Calculated properties

formula & space group & theory & result \\
\hline
La3Au2 & P4/mbm & r2SCAN & Vzz at the Au nucleus 23.7 ×10²¹ V/m²; gold electric field gradient (EFG) asymmetry parameter 0.29; magnitude of the Au quadrupole coupling constant 314 MHz; highest Au NQR frequency 159 MHz \\
BaPtAuIn & R3m & r2SCAN & Vzz at the Pt nucleus 20.3 ×10²¹ V/m²; platinum electric field gradient (EFG) asymmetry parameter 0.00 \\
BaPdPu2S4 & Cmcm & r2SCAN & Vzz at the Ba nucleus 5.91 ×10²¹ V/m²; magnitude of the Ba quadrupole coupling constant 33.7 MHz; highest Ba NQR frequency 17.3 MHz \\
AuTiF6 & C2/m & r2SCAN+U+rVV10 & Vzz at the Au nucleus -20.2 ×10²¹ V/m²; gold electric field gradient (EFG) asymmetry parameter 0.17; magnitude of the Au quadrupole coupling constant 268 MHz; highest Au NQR frequency 134 MHz \\
Al2InCa5 & I4/mcm & r2SCAN & Vzz at the In nucleus 2.92 ×10²¹ V/m²; indium electric field gradient (EFG) asymmetry parameter 0.00; magnitude of the In quadrupole coupling constant 54.6 MHz; highest In NQR frequency 9.10 MHz; Vzz at the Al nucleus -2.58 ×10²¹ V/m²; aluminum electric field gradient (EFG) asymmetry parameter 0.26 \\
HfHgGeO5 & C2/c & r2SCAN & Vzz at the Hg nucleus -38.9 ×10²¹ V/m²; mercury electric field gradient (EFG) asymmetry parameter 0.71; magnitude of the Hg quadrupole coupling constant 364 MHz; highest Hg NQR frequency 197 MHz; Vzz at the Hf nucleus 5.43 ×10²¹ V/m²; hafnium electric field gradient (EFG) asymmetry parameter 0.86 \\
HgTl2Rb2Br6 & C2/m & r2SCAN+rVV10 & Vzz at the Hg nucleus -1.51 ×10²¹ V/m²; mercury electric field gradient (EFG) asymmetry parameter 0.84; magnitude of the Hg quadrupole coupling constant 14.1 MHz; highest Hg NQR frequency 7.83 MHz \\
PbHgSr & P63mc & r2SCAN & Vzz at the Hg nucleus 13.2 ×10²¹ V/m²; mercury electric field gradient (EFG) asymmetry parameter 0.00 \\
Ca5Si2Sb & I4/mcm & r2SCAN & Vzz at the Si nucleus 4.16 ×10²¹ V/m²; silicon electric field gradient (EFG) asymmetry parameter 0.17; Vzz at the Sb nucleus 3.95 ×10²¹ V/m²; antimony electric field gradient (EFG) asymmetry parameter 0.38; magnitude of the Sb quadrupole coupling constant 51.9 MHz; highest Sb NQR frequency 15.2 MHz \\
AuSbAs & P213 & r2SCAN & Vzz at the Au nucleus -0.03 ×10²¹ V/m² \\
Cs2HgIBr3 & P21/m & r2SCAN+rVV10 & Vzz at the Hg nucleus -7.89 ×10²¹ V/m²; mercury electric field gradient (EFG) asymmetry parameter 0.38; magnitude of the Hg quadrupole coupling constant 73.9 MHz; highest Hg NQR frequency 37.8 MHz \\
AuHoGe & P63mc & r2SCAN & Vzz at the Au nucleus 15.9 ×10²¹ V/m²; gold electric field gradient (EFG) asymmetry parameter 0.00; magnitude of the Au quadrupole coupling constant 210 MHz; highest Au NQR frequency 105 MHz \\
Al8Pt & I4/mmm & r2SCAN & Vzz at the Pt nucleus 1.21 ×10²¹ V/m²; platinum electric field gradient (EFG) asymmetry parameter 0.00 \\
CaYSc & C2/m & r2SCAN & Vzz at the Ca nucleus -1.18 ×10²¹ V/m²; calcium electric field gradient (EFG) asymmetry parameter 0.48; magnitude of the Ca quadrupole coupling constant 1.16 MHz; highest Ca NQR frequency 0.244 MHz; Vzz at the Y nucleus -3.08 ×10²¹ V/m²; yttrium electric field gradient (EFG) asymmetry parameter 0.04 \\
AuPt2CaO6 & Cmmm & r2SCAN & Vzz at the Au nucleus 31.1 ×10²¹ V/m²; gold electric field gradient (EFG) asymmetry parameter 0.10 \\
PdIrFe & P4/nmm & r2SCAN & Vzz at the Ir nucleus 3.09 ×10²¹ V/m²; iridium electric field gradient (EFG) asymmetry parameter 0.64; magnitude of the Ir quadrupole coupling constant 60.9 MHz; highest Ir NQR frequency 32.4 MHz \\
InIrSr & C2/m & r2SCAN & Vzz at the Ir nucleus 5.16 ×10²¹ V/m²; iridium electric field gradient (EFG) asymmetry parameter 0.33 \\
AlZnCu2Pt2Ti2 & P-4m2 & r2SCAN & Vzz at the Pt nucleus -4.98 ×10²¹ V/m²; platinum electric field gradient (EFG) asymmetry parameter 0.89 \\
Zn2Ir2Co2TaZr & P-4m2 & r2SCAN & Vzz at the Ir nucleus 2.33 ×10²¹ V/m²; iridium electric field gradient (EFG) asymmetry parameter 0.64; magnitude of the Ir quadrupole coupling constant 46.0 MHz; highest Ir NQR frequency 24.5 MHz \\
AuLa3GeSe7 & P63 & r2SCAN+rVV10 & Vzz at the Au nucleus 34.9 ×10²¹ V/m²; gold electric field gradient (EFG) asymmetry parameter 0.00 \\
Ga2PtPdBa & P4/nmm & r2SCAN & Vzz at the Pt nucleus -11.8 ×10²¹ V/m²; platinum electric field gradient (EFG) asymmetry parameter 0.00 \\
ZnHgTe2 & Pmc21 & r2SCAN+rVV10 & Vzz at the Hg nucleus -4.51 ×10²¹ V/m²; mercury electric field gradient (EFG) asymmetry parameter 0.05; magnitude of the Hg quadrupole coupling constant 42.2 MHz; highest Hg NQR frequency 21.1 MHz \\
AlZn2IrBa & P4/mmm & r2SCAN & Vzz at the Ir nucleus 5.45 ×10²¹ V/m²; iridium electric field gradient (EFG) asymmetry parameter 0.00 \\
Ir3NbHf4 & I4/mmm & r2SCAN & Vzz at the Hf nucleus -6.49 ×10²¹ V/m²; hafnium electric field gradient (EFG) asymmetry parameter 0.35; magnitude of the Hf quadrupole coupling constant 529 MHz; highest Hf NQR frequency 112 MHz \\
Ir2TaZrLa & I-4m2 & r2SCAN & Vzz at the Ir nucleus -23.3 ×10²¹ V/m²; iridium electric field gradient (EFG) asymmetry parameter 0.46; magnitude of the Ir quadrupole coupling constant 459 MHz; highest Ir NQR frequency 238 MHz \\
Hg2K3Cl2F5 & I4/mmm & r2SCAN & Vzz at the Hg nucleus -11.0 ×10²¹ V/m²; mercury electric field gradient (EFG) asymmetry parameter 0.00; magnitude of the Hg quadrupole coupling constant 103 MHz; highest Hg NQR frequency 51.5 MHz \\
Ga4Ir3NiSr2 & P-4m2 & r2SCAN & Vzz at the Ni nucleus 0.37 ×10²¹ V/m² \\
AuGe2S2 & C2/m & r2SCAN+rVV10 & Vzz at the Au nucleus -34.9 ×10²¹ V/m²; gold electric field gradient (EFG) asymmetry parameter 0.01; magnitude of the Au quadrupole coupling constant 462 MHz; highest Au NQR frequency 231 MHz \\
Ir2Mg9Sr & I41/amd & r2SCAN & Vzz at the Ir nucleus -6.57 ×10²¹ V/m²; iridium electric field gradient (EFG) asymmetry parameter 0.72 \\
Ni3PtGa2 & Cmmm & r2SCAN & Vzz at the Pt nucleus -9.90 ×10²¹ V/m²; platinum electric field gradient (EFG) asymmetry parameter 0.06 \\
IrMgNd2O6 & P21/c & r2SCAN & Vzz at the Ir nucleus -29.1 ×10²¹ V/m²; iridium electric field gradient (EFG) asymmetry parameter 0.18 \\
ZnPtMg & P-6m2 & r2SCAN & Vzz at the Pt nucleus -9.46 ×10²¹ V/m²; platinum electric field gradient (EFG) asymmetry parameter 0.00 \\